Cu1 K5 Sb2 [R-3m] | r²SCAN+rVV10 | density: 2.99 g/cm³ | energy above competing phases: 4 meV/atom | cohesive energy: 2.27 eV/atom
Au2 Ta2 W3 [I4/mmm] | GGA-PBEsol | calculated band gap: 0.00 eV
C8 Ca1 Hf15 N8 [Pm] | LDA | net moment: 0.00 μB per atom
Ba2Ta7O9S [P4mm] | r²SCAN | calculated band gap: 0.00 eV
Sr2ZnN2 [I4/mmm] | r²SCAN+rVV10 | shear modulus: 39 GPa | Young's modulus: 99 GPa
Ni1 Sn1 (10-10) [P63/mmc] | RPBE | adsorption energy of H by RPBE: -0.37 eV | adsorption energy of Cl by RPBE: -0.68 eV | adsorption energy of H less that of Cl by RPBE: 0.31 eV
orthorhombic CuGeO3 [Pmma] | r²SCAN+rVV10 | net moment: 0.00 μB per atom
Al3 Au2 Ti4 [I4/mmm] | r²SCAN (remark: the magnetic order is undecided) | largest atomic moment: 0.67 μB | magnetisation: 0.00 T | size of the spin polarisation at Fermi level: 0.00 % | lead of parallel spins over the best other order: -1 meV per magnetic atom
zinc-blende CdSe [F-43m] | HSE06+D3 | energy of formation: -0.69 eV per atom [observed: CdSe (P63mc): formation enthalpy -136.1 kJ/mol (298 K)]
H1 O2 Tl1 (100) [Pnma] | r²SCAN+rVV10 | surface energy: 0.64 J/m²
Er6Pd2Si [P-62m] | BEEF-vdW | density: 9.33 g/cm³ | states at Fermi level: 0.84 per eV per atom
CuAlI4 [I-4], Zn on Al's site | the study of a defect (r²SCAN, against HSE06's band edges) | defect's formation energy in mid-gap, under the growth that favours it: 0.13 eV
Fe6 Ga1 Te2 [Cmcm] | r²SCAN | density: 7.04 g/cm³ | energy above competing phases: 165 meV/atom | cohesive energy: 3.89 eV/atom | states at Fermi level: 0.56 per eV per atom
AcCuAs2 [Imm2] | r²SCAN+rVV10 | energy of formation: -0.96 eV per atom
Cr1 Cu1 O4 [Cmcm] | r²SCAN+rVV10 | largest atomic moment: 0.68 μB | magnetisation: 0.00 T | lead of parallel spins over the best other order: -6 meV per magnetic atom
B2 Ba1 O4 [R-3] | r²SCAN+rVV10 | bulk modulus: 48 GPa [observed: B2 Ba1 O4 (phase not stated): bulk modulus 60.6 GPa]
Cu12 Hg1 Se24 Si6 Sr5 [C2] | r²SCAN | bulk modulus: 34 GPa
Ta(SeO3)F3 [R-3] | r²SCAN+rVV10 | density: 5.36 g/cm³ | energy above competing phases: 46 meV/atom | cohesive energy: 5.14 eV/atom
Be3 Ge1 N5 P1 [P-4] | r²SCAN | energy of formation: -0.98 eV per atom
ZnAl2O4 spinel [Fd-3m], ion: Li, by: interstitial, directions: 1 | HSE06 (on a learned potential's structures, which DFT didn't relax again where its forces were small, with any size correction from that potential's own relaxations, and in HSE06's lattice) | migration barrier for interstitial Li along the easiest path, by HSE06: 0.71 eV
HfPd [Pm-3m], (110) surface | r²SCAN | surface energy: 1.50 J/m²
Al1 Fe6 Ge1 [Pmmn] | r²SCAN | net moment: 1.86 μB per atom
C6 Cr3 Sb1 Sn1 Te2 [P3m1] | SCAN | energy of formation: -0.06 eV per atom
Cu1 Li2 Nd1 O1 S1 Se1 [Pmmn] | r²SCAN+rVV10 | energy of formation: -1.87 eV per atom